Relaxed structures from a DFT study of Cl on As's site in Ga3AlAs4 (P-43m)

They can include metastable forms and reference structures, such as a clean host or a free molecule. Learned potentials proposed many of the starting structures, and made any amorphous part.

A periodic cell (Al6As23ClGa18, charge +2), relaxed in r2SCAN:
48
Lattice="-5.6712 -5.6712 5.6712 -5.6712 5.6712 5.6712 -5.6712 0 -11.3425" pbc="T T T"
As -7.088 -1.405 -9.916
As -7.12 1.38 -7.069
Ga -8.324 -2.651 -5.89
Al -5.651 0.016 -5.65
Ga -8.54 2.836 -5.669
Cl -10.015 -4.317 -4.346
As -9.926 1.408 -4.259
As -7.077 -1.418 -4.232
As -4.237 1.405 -4.233
Ga -11.333 2.836 -2.87
Ga -8.505 0.02 -2.844
Ga -2.82 -0.022 -2.822
Ga -5.647 2.819 -2.822
Ga -11.561 -2.648 -2.657
As -12.737 1.383 -1.454
As -7.071 -4.224 -1.415
As -15.593 -1.403 -1.414
As -9.891 -1.42 -1.415
As -4.253 -1.414 -1.416
As -7.084 1.414 -1.427
As -9.954 4.229 -1.398
Ga -8.512 -2.856 0.028
Al -11.313 0.018 0.007
Al -5.678 -0.007 -0.005
Ga -8.475 2.824 0.01
As -12.724 -1.45 1.373
As -7.09 -1.423 1.409
As -9.897 1.412 1.419
As -4.277 1.425 1.415
As -7.08 4.264 1.415
Ga -5.688 -2.858 2.806
Ga -8.489 -0.011 2.838
Ga -2.862 0.009 2.803
Ga -11.297 2.824 2.824
Ga -5.686 2.844 2.837
Ga -13.969 -0.219 3.025
As -9.923 -1.41 4.247
As -4.302 -1.405 4.224
As -7.089 -4.239 4.258
As -7.088 1.423 4.251
Al -5.719 5.643 5.63
Ga -8.545 -2.855 5.657
Al -11.328 -0.006 5.673
Al -5.678 0.022 5.668
Ga -8.5 2.843 5.654
As -7.125 -1.402 7.044
As -9.922 1.434 7.072
Ga -8.544 0.009 8.484

A periodic cell (Al6As23ClGa18), relaxed in r2SCAN:
48
Lattice="-5.6712 -5.6712 5.6712 -5.6712 5.6712 5.6712 -5.6712 0 -11.3425" pbc="T T T"
As -6.99 1.356 -7.124
As -9.882 4.214 -7.051
Ga -8.305 -2.504 -5.872
Al -11.326 0.051 -5.663
Ga -8.413 2.773 -5.705
Al -5.539 0.003 -5.635
Cl -10.108 -3.378 -4.448
As -7.018 -1.332 -4.211
As -9.912 1.438 -4.235
As -12.725 4.206 -4.223
Ga -8.5 0.042 -2.813
Ga -5.614 2.788 -2.795
Ga -2.721 -0.013 -2.724
Ga -11.388 2.772 -2.747
Ga -11.543 -2.505 -2.627
As -4.25 -1.434 -1.399
As -12.84 1.356 -1.357
As -7.049 1.395 -1.37
As -9.924 4.151 -1.358
As -9.88 -1.349 -1.33
Ga -8.446 -2.915 -0.031
Al -5.636 -0.028 0.045
Ga -8.47 2.804 0.05
Al -11.355 0.004 0.091
Al -16.6 -0.118 0.415
As -12.701 -1.519 1.432
As -7.076 -1.46 1.43
As -4.228 1.459 1.406
As -7.059 4.256 1.435
As -9.817 -4.274 1.491
As -9.922 1.427 1.461
Ga -14.674 -0.335 2.344
Ga -2.793 0.035 2.748
Ga -8.514 -0.038 2.824
Ga -5.695 -2.878 2.895
Ga -11.386 2.784 2.893
Ga -5.657 2.844 2.855
As -12.961 1.279 4.046
As -4.26 -1.301 4.164
As -7.093 1.41 4.235
As -9.898 -1.431 4.276
As -6.888 -4.364 4.465
Al -11.433 0.015 5.574
Ga -8.44 -2.857 5.657
Ga -8.501 2.823 5.671
As -10.009 1.437 7.045
As -7.164 -1.292 7.088
Ga -8.64 0.037 8.495

A periodic cell (Al6As23ClGa18, charge +1, atomic moments summing to 0.4 μB), relaxed in r2SCAN:
48
Lattice="-5.6712 -5.6712 5.6712 -5.6712 5.6712 5.6712 -5.6712 0 -11.3425" pbc="T T T"
As -7.086 -1.414 -9.922
As -7.114 1.387 -7.08
Ga -8.311 -2.624 -5.905
Al -5.652 0.004 -5.67
Ga -8.534 2.828 -5.676
Cl -10.047 -4.325 -4.361
As -9.924 1.383 -4.27
As -4.231 1.399 -4.253
As -7.065 -1.414 -4.244
Ga -11.327 2.826 -2.874
Ga -8.497 0.006 -2.847
Ga -2.815 -0.019 -2.84
Ga -11.563 -2.63 -2.661
As -12.74 1.393 -1.461
As -15.594 -1.403 -1.417
As -9.895 -1.418 -1.414
As -4.254 -1.416 -1.43
As -7.08 1.418 -1.435
As -9.947 4.222 -1.405
Ga -8.503 -2.865 0.012
Al -11.329 0.004 -0.006
Al -5.675 -0.001 -0.016
Ga -8.481 2.823 0
As -12.727 -1.457 1.373
As -7.09 -1.423 1.397
As -9.911 1.408 1.408
As -4.275 1.429 1.404
As -7.077 4.257 1.402
Ga -11.313 -2.854 2.829
Ga -5.691 -2.859 2.803
Ga -8.499 -0.006 2.822
Ga -2.857 0.006 2.798
Ga -11.31 2.817 2.822
Ga -5.683 2.845 2.832
Ga -13.991 -0.223 2.996
As -9.919 -1.415 4.235
As -4.295 -1.402 4.207
As -12.747 1.423 4.244
As -7.09 1.421 4.24
As -7.085 -4.25 4.257
Ga -8.54 -2.86 5.647
Ga -8.501 2.843 5.647
Al -5.713 5.637 5.636
Al -11.33 -0.009 5.659
Al -5.678 0.01 5.658
As -7.134 -1.397 7.041
As -9.931 1.438 7.065
Ga -8.544 0.014 8.48

A periodic cell (Al6As23ClGa18, charge -2), relaxed in r2SCAN with forces of up to 0.18 eV/Å left:
48
Lattice="-5.6712 -5.6712 5.6712 -5.6712 5.6712 5.6712 -5.6712 0 -11.3425" pbc="T T T"
Ga -8.424 -0.037 -8.556
As -7.1 1.352 -7.009
Ga -8.882 -3.362 -6.004
Al -11.283 0.01 -5.68
Ga -8.476 2.787 -5.656
Al -5.683 -0.115 -5.597
As -7.244 -1.604 -4.383
As -12.53 4.408 -4.324
As -4.191 1.32 -4.217
As -9.905 1.424 -4.236
Cl -10.287 -3.454 -3.67
Ga -8.476 -0.072 -2.899
Ga -5.766 -2.795 -2.805
Ga -5.585 2.776 -2.834
Ga -11.318 2.868 -2.845
Ga -2.704 0 -2.739
Ga -11.753 -2.369 -2.377
As -12.658 1.353 -1.53
As -15.526 -1.423 -1.404
As -4.23 -1.414 -1.399
As -7.059 1.38 -1.434
As -9.901 4.222 -1.389
As -9.894 -1.273 -1.251
Ga -8.511 -2.938 -0.061
Al -5.646 -0.008 0.017
Ga -8.476 2.822 0.001
Al -11.332 0.091 0.099
Al -16.185 0.308 0.281
As -12.643 -1.516 1.404
As -7.135 -1.43 1.374
As -4.214 1.41 1.429
As -7.025 4.253 1.419
As -9.922 1.501 1.496
Ga -14.535 -0.245 2.352
Ga -5.729 -2.785 2.841
Ga -8.516 0.004 2.831
Ga -5.618 2.843 2.857
As -12.904 1.293 4.072
As -4.231 -1.395 4.197
As -9.888 -1.435 4.269
As -7.065 1.421 4.257
As -6.87 -4.306 4.397
Ga -8.439 -2.897 5.645
Al -11.374 0.05 5.593
Ga -8.406 2.918 5.711
As -7.168 -1.321 7.053
As -9.962 1.502 7.053
Ga -8.57 0.041 8.448

A periodic cell (Al6As23ClGa18, charge +1, atomic moments summing to 0.4 μB), relaxed in r2SCAN with forces of up to 0.14 eV/Å left:
48
Lattice="-5.6712 -5.6712 5.6712 -5.6712 5.6712 5.6712 -5.6712 0 -11.3425" pbc="T T T"
As -7.091 -1.421 -9.894
As -7.119 1.383 -7.061
Ga -8.249 -2.564 -5.94
Ga -8.531 2.832 -5.663
Al -5.655 0.005 -5.648
Cl -10.118 -4.319 -4.272
As -9.913 1.382 -4.258
As -7.056 -1.412 -4.217
As -4.233 1.407 -4.236
Ga -11.317 2.819 -2.86
Ga -8.501 0.001 -2.826
Ga -2.822 -0.015 -2.821
Ga -5.65 2.815 -2.82
Ga -11.54 -2.679 -2.68
As -15.602 -1.395 -1.387
As -9.903 -1.431 -1.406
As -4.253 -1.417 -1.409
As -12.732 1.39 -1.445
As -7.087 1.416 -1.412
As -9.952 4.218 -1.381
Ga -8.504 -2.861 0.026
Al -11.327 -0.002 0.011
Al -5.674 0.001 0.003
Al -0.061 -0.032 -0.005
Ga -8.482 2.823 0.024
As -12.731 -1.455 1.394
As -7.09 -1.423 1.413
As -9.908 1.401 1.425
As -4.274 1.435 1.42
As -7.081 4.259 1.426
Ga -5.689 -2.865 2.812
Ga -8.495 -0.008 2.845
Ga -2.867 0.004 2.816
Ga -11.305 2.812 2.841
Ga -5.681 2.848 2.852
Ga -13.991 -0.229 3.027
As -4.305 -1.403 4.222
As -7.088 -4.246 4.271
As -9.924 -1.414 4.251
As -12.746 1.422 4.263
As -7.086 1.422 4.259
Ga -8.542 -2.854 5.659
Al -11.331 -0.01 5.68
Al -5.678 0.01 5.679
Ga -8.497 2.844 5.666
As -7.132 -1.403 7.06
As -9.921 1.428 7.082
Ga -8.54 0.005 8.505

A periodic cell (Al6As23ClGa18, charge +1, atomic moments summing to 0.5 μB), relaxed in r2SCAN with forces of up to 0.14 eV/Å left:
48
Lattice="-5.6712 -5.6712 5.6712 -5.6712 5.6712 5.6712 -5.6712 0 -11.3425" pbc="T T T"
As -7.072 -1.393 -9.91
As -7.113 1.386 -7.067
Ga -8.345 -2.63 -5.892
Al -5.639 -0.018 -5.668
Ga -8.498 2.86 -5.64
Cl -10.26 -3.995 -4.585
As -9.928 1.431 -4.253
As -4.238 1.39 -4.254
As -7.081 -1.416 -4.227
Ga -2.84 -0.032 -2.857
Ga -8.509 0.026 -2.842
Ga -5.636 2.811 -2.836
Ga -11.311 2.861 -2.823
Ga -11.58 -2.616 -2.657
As -15.585 -1.385 -1.388
As -9.895 -1.412 -1.407
As -4.266 -1.409 -1.42
As -12.737 1.392 -1.432
As -7.089 1.427 -1.423
As -9.893 4.231 -1.384
Al -0.093 0.01 -0.081
Ga -8.495 -2.881 0.004
Al -11.334 -0.011 0.04
Al -5.692 0.001 -0.008
Ga -8.494 2.819 0.031
As -12.72 -1.447 1.444
As -7.115 -1.41 1.404
As -9.916 1.403 1.437
As -4.285 1.438 1.412
As -7.07 4.258 1.415
Ga -5.7 -2.826 2.803
Ga -8.512 -0.006 2.849
Ga -2.858 0.032 2.793
Ga -14.147 -0.049 2.855
Ga -11.334 2.797 2.858
Ga -5.677 2.861 2.854
As -7.136 -4.225 4.214
As -4.301 -1.367 4.208
As -9.93 -1.413 4.255
As -12.747 1.392 4.267
As -7.093 1.434 4.252
Ga -8.547 -2.84 5.66
Al -11.326 0.007 5.679
Al -5.678 0.044 5.676
Ga -8.501 2.863 5.658
As -7.148 -1.364 7.053
As -9.925 1.459 7.088
Ga -8.552 0.043 8.5

A periodic cell (Al6As23ClGa18), relaxed in r2SCAN with forces of up to 0.17 eV/Å left:
48
Lattice="-5.6712 -5.6712 5.6712 -5.6712 5.6712 5.6712 -5.6712 0 -11.3425" pbc="T T T"
Ga -8.61 -0.14 -8.386
As -7.207 1.37 -7.019
As -9.971 4.298 -7.02
As -9.844 -1.658 -6.842
Al -5.597 -0.028 -5.791
Al -11.318 -0.078 -5.669
Ga -8.564 2.839 -5.613
Ga -8.187 -3.354 -5.188
Cl -10.883 -4.285 -4.287
As -6.959 -1.423 -4.291
As -4.263 1.399 -4.319
As -9.954 1.393 -4.244
Ga -8.442 -0.025 -2.932
Ga -2.868 -0.015 -2.911
Ga -5.654 2.808 -2.866
Ga -11.28 2.892 -2.82
Ga -11.688 -2.653 -2.636
As -9.771 4.464 -1.677
As -9.816 -1.515 -1.522
As -7.084 1.401 -1.456
As -4.19 -1.4 -1.388
As -12.651 1.378 -1.44
Al -11.218 -0.082 -0.104
Al -0.333 -0.13 -0.09
Ga -8.523 2.913 -0.139
Ga -8.438 -2.902 -0.014
Al -5.682 -0.007 0
As -12.663 -1.448 1.33
As -9.898 1.442 1.337
As -7.078 -1.435 1.421
As -7.099 4.228 1.389
As -4.283 1.362 1.49
Ga -13.874 0.424 2.376
Ga -8.504 0.011 2.79
Ga -5.664 -2.805 2.919
Ga -5.698 2.837 2.862
Ga -11.236 2.881 2.852
As -7.2 -4.246 4.187
As -9.929 -1.429 4.23
As -12.642 1.436 4.242
As -7.081 1.369 4.268
Ga -8.576 -2.88 5.696
Al -11.336 -0.04 5.67
Ga -8.544 2.743 5.689
As -7.227 -1.351 7.088
As -10.007 1.413 7.122
As -7.2 4.149 7.144
Ga -8.57 0.078 8.559

A periodic cell (Al6As23ClGa18), relaxed in r2SCAN:
48
Lattice="-5.6712 -5.6712 5.6712 -5.6712 5.6712 5.6712 -5.6712 0 -11.3425" pbc="T T T"
As -7.022 1.359 -7.126
As -9.9 4.25 -7.041
Ga -8.319 -2.512 -5.914
Ga -8.433 2.792 -5.71
Al -5.566 -0.006 -5.648
Cl -10.253 -3.401 -4.592
As -9.932 1.446 -4.259
As -7.053 -1.348 -4.228
As -12.718 4.244 -4.233
Ga -5.731 -2.888 -2.795
Ga -8.526 0.047 -2.84
Ga -11.389 2.789 -2.768
Ga -5.633 2.789 -2.813
Ga -2.745 -0.01 -2.748
Ga -11.587 -2.511 -2.638
As -9.899 -1.36 -1.366
As -4.269 -1.428 -1.417
As -12.84 1.36 -1.386
As -7.073 1.393 -1.393
As -9.932 4.155 -1.365
Ga -8.475 -2.915 -0.048
Al -5.659 -0.022 0.029
Ga -8.486 2.802 0.036
Al -11.368 -0.003 0.07
Al -16.575 -0.048 0.444
As -12.712 -1.513 1.424
As -7.106 -1.452 1.408
As -9.94 1.425 1.444
As -4.253 1.475 1.391
As -7.074 4.258 1.421
As -9.844 -4.277 1.472
Ga -14.637 -0.286 2.386
Ga -2.819 0.051 2.729
Ga -8.533 -0.029 2.814
Ga -5.728 -2.871 2.872
Ga -5.67 2.862 2.858
As -12.976 1.282 4.036
As -4.281 -1.296 4.138
As -7.109 1.421 4.226
As -9.918 -1.427 4.257
As -6.923 -4.363 4.432
Ga -8.46 -2.852 5.633
Al -11.443 0.018 5.565
Al -5.673 0.054 5.663
Ga -8.502 2.851 5.661
As -10.021 1.456 7.027
As -7.193 -1.284 7.073
Ga -8.662 0.053 8.479

A periodic cell (Al6As23ClGa18, charge +1, atomic moments summing to 0.5 μB), relaxed in r2SCAN with forces of up to 0.14 eV/Å left:
48
Lattice="-5.6712 -5.6712 5.6712 -5.6712 5.6712 5.6712 -5.6712 0 -11.3425" pbc="T T T"
As -7.141 1.371 -7.073
Ga -8.456 -2.774 -5.716
Al -5.638 0.022 -5.667
Ga -8.553 2.816 -5.677
As -7.042 -1.391 -4.288
As -9.929 1.392 -4.276
Cl -10.285 -4.613 -4.092
Ga -8.478 0.002 -2.888
Ga -11.352 2.799 -2.871
Ga -2.832 -0.013 -2.834
Ga -5.659 2.816 -2.846
Ga -11.587 -2.657 -2.646
As -7.085 -4.23 -1.442
As -9.889 -1.422 -1.448
As -4.259 -1.429 -1.43
As -12.757 1.427 -1.441
As -7.092 1.409 -1.438
As -9.96 4.196 -1.397
Ga -8.501 -2.84 0.011
Al -11.336 0.019 -0.038
Al -5.671 -0.001 -0.021
Ga -8.502 2.791 0.012
As -9.899 -4.246 1.413
As -12.739 -1.449 1.357
As -7.073 -1.424 1.399
As -9.924 1.388 1.413
As -4.275 1.441 1.391
As -7.103 4.251 1.402
Ga -5.66 -2.842 2.821
Ga -8.498 -0.021 2.815
Ga -2.883 -0.004 2.783
Ga -11.325 2.844 2.789
Ga -5.692 2.843 2.826
Ga -13.993 -0.252 3.031
As -9.931 -1.416 4.229
As -4.244 -1.414 4.216
As -7.093 1.405 4.234
As -7.082 -4.245 4.255
Ga -8.541 -2.845 5.644
Al -5.653 -0.004 5.628
Ga -8.537 2.792 5.642
Al -5.791 5.566 5.642
Al -11.351 -0.018 5.655
As -7.116 -1.397 7.035
As -9.951 1.398 7.072
As -7.148 4.194 7.088
Ga -8.523 0.022 8.502
As -9.932 -1.405 9.926

A periodic cell (Al6As23ClGa18), relaxed in r2SCAN:
48
Lattice="-5.6712 -5.6712 5.6712 -5.6712 5.6712 5.6712 -5.6712 0 -11.3425" pbc="T T T"
As -6.998 1.35 -7.113
As -9.881 4.233 -7.031
Ga -8.306 -2.518 -5.887
Al -11.322 0.049 -5.663
Ga -8.414 2.777 -5.696
Al -5.545 -0.01 -5.629
Cl -10.202 -3.392 -4.538
As -7.03 -1.352 -4.21
As -9.909 1.436 -4.234
As -12.709 4.224 -4.218
Ga -8.5 0.037 -2.814
Ga -5.611 2.781 -2.795
Ga -2.722 -0.014 -2.727
Ga -11.377 2.779 -2.747
Ga -11.56 -2.519 -2.626
As -4.249 -1.434 -1.4
As -12.829 1.353 -1.365
As -7.051 1.391 -1.371
As -9.916 4.15 -1.35
As -9.882 -1.366 -1.345
Ga -8.45 -2.919 -0.031
Al -5.639 -0.03 0.046
Al -11.352 -0.008 0.086
Ga -8.468 2.798 0.055
Al -16.578 -0.074 0.442
As -12.694 -1.523 1.438
As -7.083 -1.461 1.429
As -4.235 1.466 1.407
As -7.055 4.257 1.435
As -9.818 -4.281 1.49
As -9.923 1.419 1.459
Ga -14.633 -0.306 2.383
Ga -2.797 0.043 2.744
Ga -8.514 -0.036 2.828
Ga -5.698 -2.876 2.891
Ga -11.382 2.777 2.894
Ga -5.654 2.855 2.868
As -12.959 1.277 4.05
As -4.257 -1.3 4.156
As -7.089 1.411 4.239
As -9.896 -1.434 4.274
As -6.895 -4.365 4.455
Al -11.424 0.014 5.577
Ga -8.441 -2.859 5.653
Ga -8.486 2.836 5.672
As -10 1.444 7.045
As -7.17 -1.291 7.087
Ga -8.64 0.04 8.496

A periodic cell (Al12As47ClGa36, charge +2), relaxed in r2SCAN:
96
Lattice="5.6712 11.3425 5.6712 5.6712 5.6712 -11.3425 -5.6712 11.3425 -5.6712" pbc="T T T"
As 1.376 15.558 -12.743
Ga 2.852 14.157 -11.324
Al 0.008 17.023 -11.322
Ga 2.823 19.834 -11.308
As 4.216 9.947 -9.968
As 1.405 12.753 -9.934
As -1.423 15.593 -9.943
As 4.252 15.598 -9.926
As 1.413 18.423 -9.909
As 4.25 21.265 -9.93
Ga 2.813 11.363 -8.493
Ga 0.017 14.2 -8.526
Ga 5.671 14.189 -8.501
Ga 2.842 17.009 -8.497
Ga 5.661 19.839 -8.512
Ga 2.826 22.677 -8.515
Ga 5.658 25.482 -8.53
Ga 5.434 8.713 -8.303
As 4.213 7.048 -7.073
As 1.401 9.923 -7.097
As 7.116 9.935 -7.081
As -1.4 12.718 -7.13
As 4.255 12.764 -7.094
As 1.418 15.596 -7.085
As 7.086 15.602 -7.085
As 4.249 18.431 -7.088
As 1.415 21.267 -7.091
As 7.075 21.264 -7.098
As 4.244 24.092 -7.096
Ga -2.63 14.385 -5.91
Ga 2.817 8.528 -5.657
Al 0.022 11.352 -5.665
Al 5.663 11.358 -5.665
Ga 2.842 14.182 -5.673
Ga 8.504 14.181 -5.683
Al 0.009 17.029 -5.682
Al 5.657 17.008 -5.679
Ga 2.824 19.843 -5.679
Ga 8.469 19.831 -5.686
Al 5.66 22.678 -5.684
Cl -4.361 12.671 -4.363
As 1.411 7.081 -4.267
As -1.399 9.888 -4.297
As 4.26 9.924 -4.256
As 1.435 12.751 -4.259
As 7.094 12.763 -4.263
As 4.253 15.596 -4.258
As 7.064 18.43 -4.261
As 4.248 21.265 -4.269
As -1.408 15.607 -4.228
As 9.929 15.602 -4.248
As 1.41 18.434 -4.249
Ga 2.852 5.691 -2.859
Ga 0.037 14.163 -2.851
Ga 8.466 17.003 -2.861
Ga 2.811 22.674 -2.877
Ga 0.02 8.486 -2.821
Ga 5.671 8.511 -2.831
Ga 2.848 11.337 -2.832
Ga 5.665 14.172 -2.848
Ga 2.829 17.006 -2.847
Ga 5.651 19.848 -2.843
Ga -0.01 19.853 -2.839
Ga -2.628 11.106 -2.629
As 1.375 4.276 -1.455
As -1.424 7.077 -1.426
As 4.25 7.093 -1.418
As 1.419 9.926 -1.422
As -1.404 12.784 -1.406
As 4.256 12.76 -1.424
As 1.413 15.594 -1.423
As 7.075 15.593 -1.425
As -1.418 18.431 -1.419
As 4.247 18.42 -1.428
As 1.424 21.274 -1.414
Al 0.008 5.699 0.007
Ga 2.844 8.518 -0.002
Al 0.019 11.331 0.016
Al 5.665 11.337 -0.016
Ga 2.831 14.167 -0.013
Ga 8.5 14.176 -0.021
Al -0.013 16.997 -0.014
Al 5.66 17.007 -0.012
Ga 2.814 19.811 -0.014
As 1.412 7.111 1.411
As 4.259 9.932 1.414
As 1.421 12.762 1.421
As 7.081 12.759 1.393
As 4.245 15.593 1.402
As 1.408 18.406 1.407
Ga 2.823 5.71 2.821
Ga 2.832 11.33 2.83
Ga 5.657 14.16 2.797
Ga 2.83 16.996 2.828
As 4.253 12.771 4.252
Al 5.623 11.302 5.622

A periodic cell (Al12As47ClGa36), relaxed in r2SCAN:
96
Lattice="5.6712 11.3425 5.6712 5.6712 5.6712 -11.3425 -5.6712 11.3425 -5.6712" pbc="T T T"
Ga 0.049 14.257 -14.168
As 1.549 15.82 -12.994
As 4.245 24.093 -12.766
Ga 2.822 14.287 -11.476
Al -0.021 11.381 -11.351
Al 0.068 16.991 -11.41
Ga 2.842 19.832 -11.351
Ga -2.826 14.187 -11.338
Cl 6.124 7.058 -9.968
As 4.171 10.011 -9.996
As 1.409 12.85 -10.005
As -1.397 15.626 -9.952
As 4.249 15.609 -9.965
As 4.248 21.286 -9.953
As 1.413 18.428 -9.942
As 7.09 24.128 -9.916
Ga 2.794 11.43 -8.561
Ga 5.654 14.174 -8.551
Ga 0.001 8.529 -8.51
Ga -2.833 11.365 -8.495
Ga 0.005 14.214 -8.535
Ga 2.846 17.02 -8.528
Ga 0.006 19.848 -8.51
Ga 5.655 19.865 -8.524
Ga 2.844 22.701 -8.518
Ga 5.305 8.726 -8.31
As 1.489 9.904 -7.128
As 7.089 9.903 -7.13
As -1.332 12.724 -7.119
As 4.248 12.769 -7.11
As 1.428 15.611 -7.1
As 7.062 15.586 -7.12
As 4.251 18.44 -7.1
As 1.426 21.281 -7.09
As 7.054 21.297 -7.102
As 4.263 24.145 -7.114
As 4.166 7.042 -7.024
Al 11.043 16.904 -5.792
Al -0.01 5.674 -5.652
Ga -2.829 8.527 -5.656
Al 0.085 11.294 -5.732
Al 5.643 11.316 -5.699
Ga 8.432 14.117 -5.699
Ga 2.83 14.179 -5.677
Al 0.032 17.03 -5.67
Al 5.662 17.01 -5.696
Ga 8.454 19.848 -5.703
Ga 2.844 19.863 -5.67
Ga 2.789 8.466 -5.597
Ga -2.523 13.698 -5.196
As -1.331 9.908 -4.301
As 4.245 9.912 -4.256
As 7.038 12.721 -4.264
As 1.417 12.766 -4.255
As 9.816 15.51 -4.257
As 4.253 15.602 -4.27
As 7.061 18.435 -4.27
As 4.253 21.291 -4.253
As 1.411 7.018 -4.177
As -1.328 15.615 -4.212
As 1.433 18.455 -4.237
Ga -2.553 11.784 -3.283
Ga -2.824 17.015 -2.878
Ga 8.451 16.998 -2.854
Ga 0.073 2.859 -2.763
Ga -2.83 5.684 -2.835
Ga 0.004 8.486 -2.818
Ga 2.838 11.35 -2.841
Ga 5.654 14.177 -2.842
Ga 0.108 14.255 -2.767
Ga 2.876 17.042 -2.834
Ga -0.001 19.87 -2.819
Ga 2.827 5.554 -2.736
As -1.402 7.075 -1.408
As 4.27 7.069 -1.423
As 1.431 9.919 -1.424
As -1.344 12.821 -1.414
As 4.257 12.758 -1.412
As 7.063 15.59 -1.407
As 1.508 15.651 -1.362
As 4.27 18.46 -1.407
As 1.402 21.32 -1.371
As 1.56 4.035 -1.203
Al 0.075 5.619 -0.05
Ga 2.858 8.498 -0.016
Al 0.007 11.339 -0.028
Al 5.682 11.351 0.004
Ga 2.885 14.187 0.038
Al 0.016 17.037 0.004
As 1.419 7.085 1.389
As 4.256 9.93 1.409
As 1.387 12.78 1.381
As 7.094 12.771 1.423
As 4.294 15.596 1.47
Ga 2.774 11.336 2.77
As 4.159 12.777 4.158

A periodic cell (Al12As47ClGa36, charge +1, atomic moments summing to 0.5 μB), relaxed in r2SCAN:
96
Lattice="5.6712 11.3425 5.6712 5.6712 5.6712 -11.3425 -5.6712 11.3425 -5.6712" pbc="T T T"
Ga 2.833 11.343 -14.175
Ga 0.021 14.176 -14.162
Ga 2.876 16.978 -14.135
As 4.256 12.754 -12.755
As 4.259 24.1 -12.751
As 1.434 15.569 -12.731
Al -0.013 11.35 -11.338
Al 5.679 11.37 -11.332
Ga 2.846 14.164 -11.318
Al 0.037 16.993 -11.327
Al 5.682 16.997 -11.33
Ga 2.863 19.819 -11.317
Al 5.674 22.68 -11.336
As 4.194 9.972 -9.959
As 1.407 12.754 -9.915
As 7.089 12.779 -9.922
As -1.414 15.592 -9.93
As 4.26 15.591 -9.912
As 1.423 18.424 -9.911
As 7.08 18.431 -9.93
As 4.254 21.274 -9.92
Ga 2.802 11.368 -8.479
Ga 8.499 11.371 -8.512
Ga 0.01 14.187 -8.51
Ga 5.67 14.183 -8.487
Ga 2.842 17.006 -8.494
Ga 8.481 17.006 -8.531
Ga 5.667 19.847 -8.507
Ga 0.011 19.851 -8.499
Ga 2.836 22.685 -8.502
Ga 5.44 8.714 -8.331
As 4.242 7.047 -7.07
As 1.41 9.922 -7.08
As 7.123 9.92 -7.077
As -1.405 12.72 -7.098
As 4.257 12.757 -7.075
As 1.417 15.592 -7.075
As 7.093 15.601 -7.077
As 4.253 18.432 -7.085
As 9.879 18.448 -7.133
As 1.421 21.27 -7.081
As 7.071 21.281 -7.088
As 4.252 24.107 -7.091
Ga -2.669 14.384 -5.895
Al 11.25 17.009 -5.76
Al 0.002 5.678 -5.681
Ga 2.83 8.515 -5.657
Al 5.678 11.347 -5.659
Ga 2.841 14.179 -5.658
Ga 8.523 14.191 -5.667
Al 0.009 17.017 -5.663
Al 5.661 17.01 -5.674
Ga 2.829 19.842 -5.67
Ga 8.466 19.841 -5.686
Ga -2.821 8.507 -5.648
Al 0.01 11.323 -5.634
Cl -4.615 12.998 -4.617
As 1.424 7.082 -4.261
As 4.265 9.921 -4.251
As 7.103 12.766 -4.257
As 7.065 18.436 -4.256
As 4.248 21.268 -4.258
As -1.391 9.9 -4.233
As 1.428 12.753 -4.247
As -1.409 15.591 -4.217
As 4.259 15.597 -4.247
As 9.95 15.62 -4.237
As 1.41 18.437 -4.236
Ga 2.86 5.696 -2.866
Ga 8.479 17.016 -2.856
Ga 2.816 22.682 -2.859
Ga 0.022 8.493 -2.822
Ga 2.845 11.334 -2.828
Ga 0.024 14.149 -2.806
Ga 5.672 14.171 -2.837
Ga 2.837 17.013 -2.834
Ga -0.001 19.861 -2.816
Ga 5.657 19.854 -2.829
As 1.378 4.299 -1.476
As 4.264 7.086 -1.412
As 1.429 9.919 -1.409
As -1.387 12.751 -1.385
As 4.253 12.761 -1.416
As 1.42 15.602 -1.413
As 7.085 15.599 -1.422
As 4.247 18.434 -1.415
As 1.428 21.29 -1.389
Ga 2.853 8.511 0.002
Al 5.667 11.341 -0.007
Ga 2.832 14.175 0
Ga 8.507 14.181 -0.01
As 4.263 9.931 1.423
As 7.084 12.762 1.403
As 4.247 15.613 1.402
As 1.417 18.431 1.418
Ga 5.651 14.171 2.795

A periodic cell (Al6As23ClGa18, charge +1, atomic moments summing to 0.4 μB), relaxed in r2SCAN:
48
Lattice="-5.6712 -5.6712 5.6712 -5.6712 5.6712 5.6712 -5.6712 0 -11.3425" pbc="T T T"
As -7.137 1.349 -7.095
Ga -8.325 -2.653 -5.916
Al -5.67 -0.022 -5.683
Ga -8.548 2.794 -5.693
Cl -10.022 -4.41 -4.378
As -7.08 -1.44 -4.259
As -9.942 1.355 -4.284
As -4.248 1.377 -4.269
Ga -2.838 -0.052 -2.856
Ga -8.516 -0.024 -2.867
Ga -11.352 2.79 -2.884
Ga -5.667 2.787 -2.861
Ga -11.616 -2.622 -2.632
As -12.765 1.359 -1.476
As -7.099 1.387 -1.452
As -9.911 -1.439 -1.426
As -4.273 -1.449 -1.442
As -9.973 4.193 -1.422
Ga -8.522 -2.888 -0.006
Al -11.346 -0.019 -0.021
Al -5.691 -0.029 -0.032
Ga -8.505 2.79 -0.02
As -12.747 -1.481 1.354
As -7.108 -1.45 1.38
As -9.932 1.384 1.397
As -4.289 1.399 1.386
As -7.099 4.224 1.383
Ga -5.709 -2.885 2.785
Ga -8.52 -0.038 2.806
Ga -2.876 -0.033 2.78
Ga -11.332 2.79 2.81
Ga -5.703 2.81 2.811
Ga -14.017 -0.253 2.98
As -7.098 -4.283 4.238
As -9.941 -1.448 4.218
As -4.313 -1.435 4.194
As -12.77 1.394 4.228
As -7.107 1.387 4.222
As -4.268 4.23 4.233
Ga -8.553 -2.891 5.627
Al -11.35 -0.038 5.644
Al -5.693 -0.021 5.644
Ga -8.513 2.811 5.63
Al -5.721 5.602 5.619
As -7.153 -1.425 7.025
As -9.951 1.413 7.045
As -7.1 4.225 7.075
Ga -8.569 -0.017 8.459
